We ran HSE06//r²SCAN+rVV10 on the reaction OH(surface) + 1/2 F2(g) → F(surface) + 1/2 O2(g) + 1/2 H2(g) on rearranged model of amorphous SiO2 with OH termination in which fluorine replaces 2.8 OH groups per square nanometer (cell area 1.45 nm²) (remark: not checked against measurements; one patch of a glass that a learned potential made) and found that its mean energy of reaction for building up this coverage from zero is -0.66 eV.
When the reaction NH2(surface) + HF(g) → F(surface) + NH3(g) on AlN(0001) with 75% of the surface Al atoms terminated by NH2 and 25% by NH3, after replacement of 3.0 NH2/nm² with F (cell area 1.00 nm²) is calculated with r²SCAN+rVV10 (remark: not checked against measurements; the polar slab has an unscreened field), the mean energy of reaction for building up this coverage from zero is -1.63 eV and the interval-averaged reaction energy (coverage from 1.0/nm² to the current coverage) is -1.59 eV.
When the reaction 1/2 Cl2(g) → Cl(surface) on Si(111) terminated with 1 ML Cl (one per top Si atom) and carrying an extra 3.5 Cl/nm² (cell area 1.15 nm²) is calculated with RPBE//r²SCAN+rVV10 (remark: r2SCAN+rVV10 missed its lab check on metals; a rebuilt layer, which a real surface needn't reach), the mean energy of reaction for building up this coverage from zero is -0.45 eV and the interval-averaged reaction energy (coverage from 1.7/nm² to the current coverage) is -1.02 eV.
We ran HSE06//r²SCAN+rVV10 on the reaction O(surface) + Br2(g) → 2 Br(surface) + 1/2 O2(g) on initially clean m-HfO2(-111) after O → 2 Br exchange at 3.1 O sites per nm² (cell area 1.31 nm²) (remark: not checked against measurements) and found that its mean energy of reaction for building up this coverage from zero is 0.11 eV.
When the reaction 1/2 O2(g) → O(surface) on initially bare Al(100), after adsorbing 0.8 O per nm² (1.27 nm² cell) is calculated with RPBE//r²SCAN+rVV10 (remark: r2SCAN+rVV10 missed its lab check; a rebuilt layer, which a real surface needn't reach), the mean energy of reaction for building up this coverage from zero is -3.69 eV.
When the reaction 1/2 H2(g) → H(surface) on MoS2 monolayer with an H adatom density of 8.6 nm⁻² (cell area 1.40 nm²) is calculated with HSE06//r²SCAN+rVV10 (remark: not checked against measurements; a rebuilt layer, which a real surface needn't reach), the mean energy of reaction for building up this coverage from zero is 0.93 eV and the interval-averaged reaction energy (coverage from 5.7/nm² to the current coverage) is 0.03 eV.
When the reaction N(surface) + 3 HF(g) → 3 F(surface) + NH3(g) on β-Si3N4(0001) with 6.0 F and 6.0 NH per nm², after replacing 0.7 N per nm² by 3 F each (1.50 nm² cell) is calculated with RPBE//r²SCAN+rVV10 (remark: not checked against measurements; a rebuilt layer, which a real surface needn't reach), the mean energy of reaction for building up this coverage from zero is -2.11 eV.
We ran rev-vdW-DF2//r²SCAN+rVV10 on the reaction 1/2 H2(g) → H(surface) on initially bare Pt(111), after adsorbing 11.2 H per nm² (0.80 nm² cell) (remark: r2SCAN+rVV10 missed its lab check; r2SCAN+rVV10's magnetism here may be an artefact) and found that its mean energy of reaction for building up this coverage from zero is -0.40 eV and its interval-averaged reaction energy (coverage from 7.5/nm² to the current coverage) is -0.32 eV.
When the reaction OH(surface) + 1/2 F2(g) → F(surface) + 1/2 O2(g) + 1/2 H2(g) on bixbyite In2O3(111) with 3.4 bridging OH nm⁻², after F substitution of 1.1 OH nm⁻² (cell area 1.78 nm²) is calculated with rev-vdW-DF2//r²SCAN+rVV10 (remark: not checked against measurements), the mean energy of reaction for building up this coverage from zero is -0.66 eV.
When the reaction H2S(g) → S(surface) + H2(g) on RuAl (110) surface, bare before adsorption, with 1.0 × 10¹⁴ S atoms/cm² adsorbed (cell area 1.00 nm²) is calculated with r²SCAN+rVV10 (remark: this method missed its lab check; r2SCAN+rVV10's magnetism here may be an artefact), the mean energy of reaction for building up this coverage from zero is -2.23 eV.
When the reaction O(g) → O(surface) on 2×1 dimer-reconstructed (100) face of Si0.5Ge0.5, with one Cl bonded to each dimer atom, once it has adsorbed 1.6 × 10¹⁴ O cm⁻² (cell area 1.23 nm²) is calculated with RPBE//r²SCAN+rVV10 (remark: r2SCAN+rVV10 missed its lab check on metals; a rebuilt layer, which a real surface needn't reach; one random arrangement of the alloy), the mean energy of reaction for building up this coverage from zero is -5.89 eV.
When the reaction HCl(g) → Cl(surface) + 1/2 H2(g) on InP (110) surface, bare before adsorption, with 1.4 × 10¹⁴ Cl atoms/cm² adsorbed (cell area 1.47 nm²) is calculated with RPBE//r²SCAN+rVV10 (remark: r2SCAN+rVV10 missed its lab check on metals), the mean energy of reaction for building up this coverage from zero is -0.40 eV.
When the reaction HF(g) → F(surface) + 1/2 H2(g) on initially bare Cu(110), after adsorbing 1.4 F per nm² (0.72 nm² cell) is calculated with RPBE//r²SCAN+rVV10 (remark: r2SCAN+rVV10 missed its lab check), the mean energy of reaction for building up this coverage from zero is -0.18 eV.
When the reaction H(g) → H(surface) on originally pristine wurtzite-type ZnO(10-10) surface carrying 6.0 H adatoms per nm² (cell area 1.34 nm²) is calculated with r²SCAN+rVV10 (remark: not checked against measurements), the mean energy of reaction for building up this coverage from zero is -2.57 eV.
When the reaction HF(g) → HF(surface, split or whole) on initially bare anatase TiO2(101), after adsorbing 5.2 HF per nm² (1.16 nm² cell) is calculated with RPBE//r²SCAN+rVV10 (remark: not checked against measurements), the mean energy of reaction for building up this coverage from zero is -0.78 eV and the interval-averaged reaction energy (coverage from 3.4/nm² to the current coverage) is -0.78 eV.
When the reaction 1/2 Br2(g) → Br(surface) on initially clean Mo(110) after adsorption of 14.3 Br atoms per nm² (cell area 0.84 nm²) is calculated with r²SCAN+rVV10 (remark: this method missed its lab check; a rebuilt layer, which a real surface needn't reach), the mean energy of reaction for building up this coverage from zero is -1.84 eV and the interval-averaged reaction energy (coverage from 10.7/nm² to the current coverage) is -0.71 eV.
We ran rev-vdW-DF2//r²SCAN+rVV10 on the reaction S(g) → S(surface) on initially bare Ni(111), after adsorbing 19.2 S per nm² (0.62 nm² cell) (remark: r2SCAN+rVV10 missed its lab check; a rebuilt layer, which a real surface needn't reach; its electronic state is in doubt) and found that its mean energy of reaction for building up this coverage from zero is -4.34 eV.
When the reaction 1/2 H2(g) → H(surface) on rearranged form of bare C54-TiSi2(001), after adsorbing 15.3 H per nm² (1.57 nm² cell) is calculated with rev-vdW-DF2//r²SCAN+rVV10 (remark: not checked against measurements; a rebuilt layer, which a real surface needn't reach), the mean energy of reaction for building up this coverage from zero is -0.15 eV and the interval-averaged reaction energy (coverage from 11.5/nm² to the current coverage) is -0.12 eV.
We ran r²SCAN+rVV10 on the reaction H2O(g) → O(surface) + H2(g) on 4H-SiC(0001), with one H on each top Si atom, after adsorbing 2.0 O per nm² (cell area 0.98 nm²) (remark: this method missed its lab check on metals; a rebuilt layer, which a real surface needn't reach; on the hexagonally stacked one of this polytype's two terraces) and found that its mean energy of reaction for building up this coverage from zero is -1.06 eV.
When the reaction HCl(g) → HCl(surface, split or whole) on hydroxylated m-ZrO2(-111) (4.5 bridging OH/nm²) after adsorption of 4.5 HCl/nm² (cell area 1.33 nm²) is calculated with rev-vdW-DF2//r²SCAN+rVV10 (remark: not checked against measurements; a rebuilt layer, which a real surface needn't reach), the mean energy of reaction for building up this coverage from zero is -1.41 eV and the interval-averaged reaction energy (coverage from 3.0/nm² to the current coverage) is -1.13 eV.
We ran r²SCAN+rVV10 on the reaction HF(g) → F(surface) + 1/2 H2(g) on TiN (100) surface, bare before adsorption, with 8.4 × 10¹⁴ F atoms/cm² adsorbed (cell area 0.71 nm²) (remark: not checked against measurements) and found that its mean energy of reaction for building up this coverage from zero is -1.57 eV.
When the reaction Cl(g) → Cl(surface) on GaAs (110) surface, bare before adsorption, with 5.9 × 10¹⁴ Cl atoms/cm² adsorbed (cell area 1.35 nm²) is calculated with RPBE//r²SCAN+rVV10 (remark: r2SCAN+rVV10 missed its lab check on metals; a rebuilt layer, which a real surface needn't reach), the mean energy of reaction for building up this coverage from zero is -2.84 eV.
We ran RPBE//r²SCAN+rVV10 on the reaction Cl(g) → Cl(surface) on Ir(111), with a quarter layer of O in fcc hollows (2×2), after adsorbing 7.9 Cl per nm² (cell area 1.02 nm²) (remark: r2SCAN+rVV10 missed its lab check) and found that its mean energy of reaction for building up this coverage from zero is -1.86 eV.